Simulation summary

In vacancy with added H near the amorphous Al2O3/amorphous In3GaZn2O8 interface, at a depth of 2.3 Å in amorphous In3GaZn2O8 from interface 1; TASK (remark: one site in one model; the glass itself may hold the carrier; the passivant doesn't stay bonded at the defect; the same calculation in HSE06 missed its lab check); defect level (+1/0) above E_V of a-In3GaZn2O8 0.44 eV
an In vacancy near the interface of amorphous HfO2 on amorphous In3GaZn2O8, 3.2 Å into the amorphous In3GaZn2O8 from interface 1; HSE06 (remark: one site in one model; the glass itself may hold the carrier; this method missed its lab check); defect level (-1/-3) above E_V of a-In3GaZn2O8 1.74 eV